Calculated properties

Task: estimate the TM result for Pb substituting for Bi in Pt5GaBi (space group P4/mmm) (1 in 4).
Answer: substitution energy 0.0 eV

Task: estimate the DFT-PBEsol result for NiAu4Zn3 (space group P4/mmm).
Answer: lowest zone-center optical phonon frequency (negative if imaginary) 46.12 cm^-1

Task: estimate the PET-OMAD-S (machine-learned potential) result for W8Nb3Ta (space group Cm).
Answer: polycrystalline shear modulus in the Voigt-Reuss-Hill approximation 91.16 GPa, VRH-averaged elastic modulus E 243.3 GPa, highest zone-center phonon frequency of the computed cell 244.0 cm^-1, ΔE_mix vs. Cmcm TaW2 and Cmcm NbW2 0.662 meV/atom, Hill-averaged Poisson ratio 0.335 and longitudinal sound velocity v_l (polycrystalline) 4.725 km/s

Q: What does PET-OMAD-S (machine-learned potential) give for La8Cd3Mg3Ge2 (space group I4/mmm)?
A: The mean atomic volume is 28 Å3/atom.

Q: What does DFT-HSE06 give for GaAlAg2Cl2Br6 (space group P1)?
A: The calculated electronic band gap is 4.4 eV.

Q: What does TM give for Al3Au2IrZrHf2 (space group Amm2) (remark: doubtful: it includes the strain energy of another functional's geometry)?
A: The formation energy per atom is -0.7 eV per atom.

Task: estimate the DFT-HSE06 result for a Mo substitutional on Zr (Mo_Zr) in Zr3O (space group P6322) (substitution level 1/18).
Answer: substitution energy 1.8 eV

Q: What does PET-OMat-S (machine-learned potential) give for La2Fe3 (space group P-3m1) (remark: doubtful: it relaxed to a cell whose proportions differ from the given one's by over 8%)?
A: The compression modulus is 35 GPa.